We ran ωB97M-V//PBE0-D3(BJ) on the gas-phase reaction TiCl3(OiPr) → TiCl3(OH) + propene (remark: not checked against measurements) and found that its ΔH‡ (298 K), one step is 191.5 kJ mol⁻¹, its Δ‡G (one step, 298 K, 1 bar) is 189 kJ mol⁻¹, its Δ‡G (one step, 500 K, 1 bar) is 187 kJ mol⁻¹ and its Δ‡G (one step, 700 K, 1 bar) is 185 kJ mol⁻¹.